We ran optB88-vdW on V2GaO6 (space group C2/m) and found that its density of states within about 0.2 eV of the Fermi level is 0.405 states/eV per atom, its spin polarisation near the Fermi level is 91.48 % and its largest spin moment on one atom is 0.489 μB. We ran MACE-MPA-0 (machine-learned potential) on cubic Rb2LiInH6 (space group No. 225) and found that its bulk modulus is 25 GPa. We ran r²SCAN on monoclinic Li5AgO4 (space group No. 12) and found that its calculated smallest direct gap is 1.731 eV. We ran HSE06 on cubic PuRh3 (space group No. 221) and found that its calculated band gap is 0.0 eV. Experimentally, it has a band gap of 0 eV (AuCu3 type, metallic, no gap).